r2SCAN+rVV10 run on orthorhombic Ba2MnZrTe5 (Cmc2_1) finished: mean Bader basin volume (Ba) = 28.2 Å³, mean Bader basin volume (Mn) = 16.2 Å³, mean Bader basin volume (Zr) = 15.8 Å³, mean Bader basin volume (Te) = 43.9 Å³
r2SCAN meta-GGA run on tetragonal germanium (P4_32_12) finished: mean Bader charge (Ge) = 0.00 e
r2SCAN+U run on InNpVCl6 (P-31c) finished: electrons per atom (filled shells, V 3d) = 3.6, band centre from the valence band top (filled shells, V 3d) = -0.81 eV, electrons per atom (filled shells, Cl 3p) = 5.4, band centre from the valence band top (filled shells, Cl 3p) = -3.46 eV
r2SCAN meta-GGA run on triclinic Li3MnTi2Se6 (P-1) finished: mean Bader charge (Li) = 0.90 e, mean Bader charge (Mn) = 1.19 e, mean Bader charge (Ti) = 1.70 e, mean Bader charge (Se) = -1.22 e